First-principles data

CuIrO4 (I41md) by r2SCAN → density of states at the Fermi energy including spin-orbit interaction 0.32 per eV per atom, SOC-corrected cohesive energy 4.37 eV/atom
DyHg (Pm-3m) by r2SCAN → density of states at the Fermi energy including spin-orbit interaction 0.72 per eV per atom